{"formula": "Mg/Cu(111) (single adatom, B step, triangular microfacet)", "xc": "transition-state theory on PBEsol with r²SCAN+rVV10's prefactor", "remark": "the same calculation in r2SCAN+rVV10 missed its lab check on barriers", "rate per path of descending the step by a hop (25 °C) [s⁻¹]": 100000, "rate per path of descending the step by a hop (100 °C) [s⁻¹]": 3.1e+06, "rate per path of descending the step by a hop (250 °C) [s⁻¹]": 1.5e+08, "rate per path of descending the step by a hop (400 °C) [s⁻¹]": 1.3e+09}
{"formula": "single Ir adatom at an A step (with a square microfacet) of fcc Co(111)", "xc": "transition-state theory on RPBE", "remark": "the same calculation in r2SCAN+rVV10 missed its lab check on barriers", "rate per path of descending the step by a hop (25 °C) [s⁻¹]": 4.6e-05, "rate per path of descending the step by a hop (100 °C) [s⁻¹]": 0.10, "rate per path of descending the step by a hop (250 °C) [s⁻¹]": 670, "rate per path of descending the step by a hop (400 °C) [s⁻¹]": 87000}
{"formula": "single Sb adatom at a close-packed step of Ag(100)", "xc": "transition-state theory on PBEsol with r²SCAN+rVV10's prefactor", "remark": "the same calculation in r2SCAN+rVV10 missed its lab check on barriers", "rate per path of descending the step by a hop (25 °C) [s⁻¹]": 5.3e-09, "rate per path of descending the step by a hop (100 °C) [s⁻¹]": 7.6e-05, "rate per path of descending the step by a hop (250 °C) [s⁻¹]": 4.1, "rate per path of descending the step by a hop (400 °C) [s⁻¹]": 1700}
{"formula": "single Ag adatom at a close-packed step of Nb(110)", "xc": "transition-state theory on RPBE with PBEsol's prefactor", "remark": "the same calculation in r2SCAN+rVV10 missed its lab check on barriers; the slab's magnetism may be an artefact", "rate per path of descending the step by a hop (25 °C) [s⁻¹]": 680000, "rate per path of descending the step by a hop (100 °C) [s⁻¹]": 1.2e+07, "rate per path of descending the step by a hop (250 °C) [s⁻¹]": 3.3e+08, "rate per path of descending the step by a hop (400 °C) [s⁻¹]": 2e+09}
{"formula": "single Al adatom at a B-type step on Al(111) with Ti in every other edge site", "xc": "transition-state theory on r²SCAN+rVV10 with PBEsol's prefactor", "remark": "this method missed its lab check on barriers; the slab's magnetism may be an artefact; the added element's arrangement is assumed", "rate per path of descending the step by a hop (25 °C) [s⁻¹]": 1.1e+06, "rate per path of descending the step by a hop (100 °C) [s⁻¹]": 2.2e+07, "rate per path of descending the step by a hop (250 °C) [s⁻¹]": 6.4e+08, "rate per path of descending the step by a hop (400 °C) [s⁻¹]": 4.1e+09}
{"formula": "Zn/Ir(111) (single adatom, B step, triangular microfacet)", "xc": "transition-state theory on r²SCAN+rVV10", "remark": "this method missed its lab check on barriers", "rate per path of descending the step by a hop (25 °C) [s⁻¹]": 2.8e+08, "rate per path of descending the step by a hop (100 °C) [s⁻¹]": 1.8e+09, "rate per path of descending the step by a hop (250 °C) [s⁻¹]": 1.4e+10, "rate per path of descending the step by a hop (400 °C) [s⁻¹]": 4.4e+10}
{"formula": "a single Zr adatom at an A step (with a square microfacet) of Hf(0001)", "xc": "transition-state theory on RPBE with PBEsol's prefactor", "remark": "the same calculation in r2SCAN+rVV10 missed its lab check on barriers; the slab's magnetism may be an artefact; the prefactor is assumed, and may be tenfold off", "rate per path of descending the step by a hop (25 °C) [s⁻¹]": 1.3e-14, "rate per path of descending the step by a hop (100 °C) [s⁻¹]": 2.6e-09, "rate per path of descending the step by a hop (250 °C) [s⁻¹]": 0.0029, "rate per path of descending the step by a hop (400 °C) [s⁻¹]": 6.5}
{"formula": "single Cr adatom at a type-A step edge (square microfacet) of Au(111)", "xc": "transition-state theory on PBEsol with r²SCAN+rVV10's prefactor", "remark": "the same calculation in r2SCAN+rVV10 missed its lab check on barriers", "rate per path of descending the step by a hop (25 °C) [s⁻¹]": 65000, "rate per path of descending the step by a hop (100 °C) [s⁻¹]": 2.1e+06, "rate per path of descending the step by a hop (250 °C) [s⁻¹]": 1.2e+08, "rate per path of descending the step by a hop (400 °C) [s⁻¹]": 1e+09}
{"formula": "Zr/Ti(0001) (single adatom, B step, triangular microfacet)", "xc": "transition-state theory on r²SCAN+rVV10 with PBEsol's prefactor", "remark": "this method missed its lab check on barriers", "rate per path of descending the step by a hop (25 °C) [s⁻¹]": 4.9e-12, "rate per path of descending the step by a hop (100 °C) [s⁻¹]": 2.6e-07, "rate per path of descending the step by a hop (250 °C) [s⁻¹]": 0.065, "rate per path of descending the step by a hop (400 °C) [s⁻¹]": 63}
{"formula": "single Mg adatom at a close-packed step of Rh(100)", "xc": "transition-state theory on r²SCAN+rVV10 with PBEsol's prefactor", "remark": "this method missed its lab check on barriers; the program warned about an electronic state; the slab's magnetism may be an artefact", "rate per path of descending the step by a hop (25 °C) [s⁻¹]": 0.00029, "rate per path of descending the step by a hop (100 °C) [s⁻¹]": 0.55, "rate per path of descending the step by a hop (250 °C) [s⁻¹]": 2900, "rate per path of descending the step by a hop (400 °C) [s⁻¹]": 340000}